Calculated properties

compound	symmetry	system	method	magnetic moment per atom [μB/atom]
double perovskite strontium nickel tungstate	No. 87	-2% strain applied along the [001] axis	HSEsol	0.20